Computed values

cyclo[CH(SiI$_3$)CHCHCHCH] adsorbed on the Ni-terminated (100) surface of δ-Ni$_2$Si (lattice axes b < a < c) by r²SCAN+rVV10//rev-vdW-DF2 (remark: the same calculation in rev-vdW-DF2 missed its lab check on binding energies) → ΔG of adsorption at 200 °C and a pressure of 10 Pa, harmonic adsorbate model -1.40 eV, ΔG of adsorption at 300 °C and a pressure of 10 Pa, harmonic adsorbate model -1.08 eV, ΔG of adsorption at 400 °C and a pressure of 10 Pa, harmonic adsorbate model -0.76 eV